First-principles data

Formula & Space group & System & Functional & Result \\
\hline
Ca$_3$Cl$_2$Cu$_2$O$_4$(001) surface & No. 139 & Cl-terminated, with Ca beneath & r2SCAN & mean of the two principal surface stresses (tension positive) 0.9 N/m \\
B$_2$F$_2$O$_3$Sn & No. 157 & O-on-F antisite & r2SCAN+rVV10 with HSE06 band edges & donor level (0/+) above E$_v$ 0.35 eV; donor level (0/+) below E$_c$ 5.46 eV; acceptor level (-/0) above E$_v$ 1.06 eV; acceptor level (-/0) below E$_c$ 4.75 eV \\